DFT results

| Formula | Space group | Case | Theory | Remark | Formation energy [eV per atom] |
|---|---|---|---|---|---|
| ScInAlN3 | P3m1 | - | PET-OMat-S (machine-learned potential) | - | -0.88 |
| TiZr2TaSi4 | Pmm2 | - | PBE | - | -0.45 |
| Ga2TeSe | - | sheet | PBEsol | - | -0.40 |
| Hf2ZrCN2 | Imm2 | - | PBEsol | - | -1.70 |
| CaZrC4 | P2/m | P-1 ordering, 67% unlike pairs | LDA | doubtful: it includes the strain energy of another functional's geometry | 0.11 |
| HfMoSe2Te2 | P3m1 | - | rVV10 | - | -0.54 |
| Fe3TlTe3 | P63/m | - | TPSS | doubtful: it includes the strain energy of another functional's geometry | -0.12 |
| Hf3TiO8 | P-4m2 | - | PBE | - | -3.25 |
| WMo3 | P-1 | - | PET-OMat-S (machine-learned potential) | - | -0.01 |
| HfTaO4 | Cmmm | - | revPBE | doubtful: it includes the strain energy of another functional's geometry | -2.77 |
| BaGa2Al2 | C2/m | - | PBEsol | - | -0.36 |
| SnZrS2Se2 | P3m1 | - | PBE+D3(BJ) | - | -0.97 |
| MnNi6Al | P4/mmm | - | PBE | - | -0.28 |
| Zr2Sn3S5Se5 | P3m1 | - | rev-vdW-DF2 | - | -0.89 |
| Ca3W2O9 | R-3c | - | PBE | doubtful: it includes the strain energy of another functional's geometry | -2.49 |
| IrCuAl6 | P-6m2 | - | MACE-MPA-0 (machine-learned potential) | - | -0.30 |